Computed values

flake-C13 adsorbed on Ir(211), flake-C13: three fused rings of six bare carbon atoms, around one that they share
functional: rev-vdW-DF2
shortest C–Ir bond length between adsorbate and surface: 1.99 Å
max. C-C bond length (adsorbate): 1.48 Å

hydrogen atom replacing sulfur in a free-standing 2H-WS2 monolayer
functional: hybrid DFT (HSE06)
remark: such sites, shapes and spins missed their lab check
net spin magnetic moment (q = -1): 2 μ_B
nearest-neighbor H–W distance in charge state -1: 2.02 Å
Bader charge of H for the defect in charge state -1: -0.40 e

BuPO3H2 adsorbed on hydroxylated monoclinic HfO2(-111), with 2.3 terminal OH and 2.3 bridging OH per nm², coverage 0.76 per nm², reacted: split into C4H10PO3 (on Hf) and H (on O), 1 O-H bond opened
functional: RPBE-D3//r²SCAN+rVV10
remark: not checked against measurements; other products may be lower
reaction energy for chemisorption from the gas, with reaction at the surface (negative = exothermic): -3.00 eV

gaseous Mo(NtBu)2H2
functional: PBE0-D3(BJ)
R(Mo-N), central atom-ligand: 1.719 Å
R(Mo-H), central atom-ligand: 1.727 Å
q(Mo) of the central atom, IAO: 1.10 e
atoms-in-molecules (AIM) charge of the central Mo atom: 1.98 e

a-Si3N4 with an areal density of 4.3 per nm² for NH2 and 4.3 per nm² for NH, tetrakis(dimethylamido)hafnium adsorbed on a full inhibitor layer of 1,2,4-triazole (bound by triazole + NH2* → C2H2N3* + NH3; 3.4 per nm²), 1.16 nm² cell
functional: HSE06-D3(BJ)//r²SCAN+rVV10
remark: not checked against measurements; one patch of a glass that a learned potential made; the slab has a lower form
energy of molecular adsorption, with negative values meaning bound: -1.12 eV

Si substituted at the W position in non-crystalline W2N, mean over sites
functional: PBEsol on r²SCAN geometries
remark: not checked against measurements; a learned potential made the glass; some hops differ from the host atom's; sites were chosen for an easy hop of the host's atom
binding energy to a neighboring W vacancy (positive = attractive): 0.01 eV

bond scission of adsorbed BCl2 that gives BCl* and Cl* on cobalt (0001)
functional: harmonic transition-state theory on optB88-vdW//rev-vdW-DF2
remark: the same calculation in rev-vdW-DF2 missed its lab check on barriers; the saddle has no imaginary mode on a rigid slab; the saddle is mainly another motion than the bond's breaking
lg(k_fwd/s⁻¹) at 200 °C: 12.1
lg(k_fwd/s⁻¹) at 300 °C: 12.1
lg(k_fwd/s⁻¹) at 400 °C: 12.2
log10 of the backward rate constant in site⁻¹ s⁻¹ at 300 °C and unit coverages: 3.9

L12 scandium trialuminide, Ga_Sc center
functional: DFT-PBEsol
remark: not checked against measurements
V_rel: 2.4 Å^3
rate of change of formation energy with (001) in-plane biaxial tensile strain: -21 meV/%
formation energy change per unit tensile strain under [100] uniaxial stress: -9 meV/%

amorphous oxide of In and Ga in the atomic ratio 1:1, Ga atom (neighbours O at 1.82, 1.88, 1.94, 2.00 and 2.01 Å; nearest metal Ga at 2.99 Å; 2.38 Å from the defect) at interstitial H (charge +1; as a hydroxyl; nearest metals Ga at 2.4 Å, Ga at 2.5 Å, In at 2.5 Å, In at 2.6 Å and Ga at 3.1 Å)
functional: DFT (r2SCAN)
remark: such values missed their lab check; a learned potential made the glass
⁷¹Ga quadrupolar coupling constant C_Q: -17.6 MHz
electric field gradient asymmetry parameter: 0.48

SiO2(101) (α-cristobalite, single SiOH: 4.9 nm⁻²), adsorbed product of the step O-SiH2(NEt2)* + H → O-SiH2* + HNEt2 (earlier: SiH2(NEt2)2 binds at O-H and loses NEt2 as HNEt2), coverage 0.61 per nm²
functional: r²SCAN on r²SCAN+rVV10 geometries
remark: the product may have lower forms
E_vac(with adsorbate) − E_vac(without adsorbate): -0.17 eV

gaseous OsOCl⁺, triplet, cation of: chlorooxoosmium
functional: ωB97M-V//ωB97X-D3(BJ)
remark: the singlet is spin-contaminated, so the true gap may differ much; a ground state's spin is unsure
singlet energy relative to the triplet (without ZPE): 0.03 eV

gas-phase dissociative electron attachment e⁻ + GeMeF3 → GeMeF2⁻ + F
functional: ωB97M-V//ωB97X-D3(BJ)
remark: not checked against measurements
0 K thermochemical limit for the reaction: 2.95 eV